DFT results

pyrite-type OsS$_2$, (110) surface plane, top layer S, then Os$_2$S$_2$, from the bulk band edges
functional: HSE06
CBM depth below vacuum: 5.07 eV

3R beta-CuSCN (space group R3m), (11$\bar{2}$0) surface plane, top layer CuSCN, then CuSCN, from the bulk band edges
functional: HSE06
CBM depth below vacuum: 2.11 eV